Simulation summary

| Formula | System | Functional | Remark | ⁶⁷Zn quadrupole coupling C_Q (eQV_zz/h) [MHz] |
|---|---|---|---|---|
| amorphous Ga-Zn oxide (Ga:Zn = 1:2) | Zn atom (bonded to 4 O; 2.41 Å from the defect) at interstitial H (charge +1; as a hydroxyl; nearest metals Zn at 2.3 Å, Zn at 2.4 Å, Ga at 2.6 Å, Zn at 2.7 Å and Zn at 3.1 Å) | HSE06 on r²SCAN geometries | such values missed their lab check; a learned potential made the glass; includes a lasting rearrangement of the glass | -20.1 |
| amorphous ternary oxide containing indium and zinc in a mole ratio of 1 to 3 | Zn atom (bonded to 4 O; to 5 O without the defect; 3.28 Å from the defect) at interstitial H (charge -1; as a hydroxyl; nearest metals Zn at 2.4 Å, Zn at 2.7 Å, Zn at 2.7 Å, In at 2.8 Å and In at 2.9 Å) | LAK on r²SCAN geometries | such values missed their lab check; a learned potential made the glass; it may ionize in a larger cell; metals trap two of the electrons, and in HSE06 such forms are almost never as stable as charge +1; includes a lasting rearrangement of the glass | -21.5 |